First-principles data

| Crystal | Symmetry | Case | Method | ZPL (h⁺ capture at q = +1) [eV] | Relaxation energy for hole capture in charge state +1 [eV] | ⟨ħω⟩ (h⁺ capture, initial q = +1) [meV] | Lower bound on the Huang–Rhys factor S for hole capture in charge state +1 | Classical barrier ΔEb for non-radiative hole capture in the +1 charge state [eV] | Eem (radiative h⁺ capture, initial charge +1) [eV] |
|---|---|---|---|---|---|---|---|---|---|
| wurtzite AlN | No. 186 | niobium incorporated on the aluminum sublattice | DD-RSH-CAM | 3.27 | 0.84 | 89 | 9.4 | 1.77 | 2.43 |